First-principles data

According to r2SCAN meta-GGA, α-Ge₃N₄ has a mean atomic volume of 12.4 Å³ per atom. At the r2SCAN meta-GGA level, the (001) surface of La2MgIn8 in P4/mmm (ending in half a plane of Mg over 2 In) shows a surface energy γ of 0.79 J/m^2. At the r2SCAN meta-GGA level, N on O's site next to a vacancy of O in HfSiO4 in I41/amd (remark: the host may rearrange around N_O–v_O(+6); N_O–v_O(+6) may not be converged) shows a metastable (6+/5+) defect level above the top of the valence band of 0.26 eV. According to DD-RSH-CAM, a substitutional yttrium impurity at the cadmium site (Y(Cd)) in PdCdF₆ in R-3, No. 148 (remark: further charges may be stable) has a (+/0) defect level above the top of the valence band of 4.87 eV and a (+/0) defect level below the bottom of the conduction band of 2.40 eV.